Computed values

Ca3 Cu1 Ni4 O15 Sr3 (R3) was studied in r²SCAN, where its ρ_calc equals 4.97 g/cm3, its ΔE vs. competing phases equals 66 meV atom⁻¹ and its E_coh equals 4.95 eV/atom.
Within r²SCAN, Cu1 S7 Sc3 Si1 (P6_3) is found to have a ρ_calc of 3.41 g/cm3, a ΔE vs. competing phases of 88 meV atom⁻¹ and an E_coh of 4.95 eV/atom.
Al7O10 (C2/m) was studied in r²SCAN, where its ρ_calc equals 3.30 g/cm3, its ΔE vs. competing phases equals 46 meV atom⁻¹ and its E_coh equals 6.35 eV/atom.
B6 O17 Si4 (C2) was studied in r2SCAN+rVV10, where its ρ_calc equals 1.41 g/cm3, its ΔE vs. competing phases equals 131 meV atom⁻¹ and its E_coh equals 6.57 eV/atom.
Within r²SCAN, As2 Be1 Si1 (Pmc2_1) is found to have a ρ_calc of 4.10 g/cm3, a ΔE vs. competing phases of 16 meV atom⁻¹ and an E_coh of 3.82 eV/atom.
Mo1 Po2 (P6_3/mmc) was studied in r2SCAN+rVV10, where its ρ_calc equals 10.20 g/cm3, its ΔE vs. competing phases equals 68 meV atom⁻¹ and its E_coh equals 3.61 eV/atom.
Bi4 Cl21 Sb3 (R3) was studied in r2SCAN+rVV10, where its ρ_calc equals 3.96 g/cm3, its ΔE vs. competing phases equals 41 meV atom⁻¹ and its E_coh equals 2.78 eV/atom.
Within r2SCAN+rVV10, Cr22VReO72 (Pm) is found to have a ρ_calc of 3.19 g/cm3, a ΔE vs. competing phases of 59 meV atom⁻¹ and an E_coh of 4.80 eV/atom.
Bi2 Sr4 Te1 (I-42d) was studied in r2SCAN+rVV10, where its ρ_calc equals 5.86 g/cm3, its ΔE vs. competing phases equals -26 meV atom⁻¹ and its E_coh equals 3.60 eV/atom.
Within revTPSS, Al2 Ca2 Ir1 Pd7 (Pmmm) is found to have a ρ_calc of 9.43 g/cm3 and a density of states at the Fermi energy of 0.77 per eV per atom.
D0a NbNi3 was studied in r²SCAN, where its ρ_calc equals 9.28 g/cm3, its ΔE vs. competing phases equals -79 meV atom⁻¹, its E_coh equals 5.38 eV/atom and its density of states at the Fermi energy equals 0.63 per eV per atom.
Within r²SCAN, O6 Pd3 Sr1 (Cmmm) is found to have a ρ_calc of 6.89 g/cm3, a ΔE vs. competing phases of -2 meV atom⁻¹ and an E_coh of 4.21 eV/atom.
ThZnAsN (R-3m) was studied in r²SCAN, where its ρ_calc equals 8.37 g/cm3, its ΔE vs. competing phases equals -153 meV atom⁻¹ and its E_coh equals 5.08 eV/atom.
When SnTe (Fm-3m) is measured, the density is 6.445 g/cm³ (single crystal, 300 K) and the cohesive energy is 568 kJ/mol (heats of formation). Within r2SCAN+rVV10, rock-salt SnTe (Fm-3m) is found to have a ρ_calc of 6.46 g/cm3, a ΔE vs. competing phases of -39 meV atom⁻¹, an E_coh of 3.27 eV/atom and a density of states at the Fermi energy of 0.00 per eV per atom.
Experiment gives CuAlO2 (rhombohedral, R-3m) a density of 5.104 g/cm³ (X-ray). 2H delafossite CuAlO2 was studied in GGA-PBEsol, where its ρ_calc equals 5.13 g/cm3 and its ΔE vs. competing phases equals -25 meV atom⁻¹.
Ga1 Ir2 Pt4 Th2 (P-1) was studied in r²SCAN, where its ρ_calc equals 16.79 g/cm3, its ΔE vs. competing phases equals 42 meV atom⁻¹, its E_coh equals 6.70 eV/atom and its density of states at the Fermi energy equals 0.44 per eV per atom.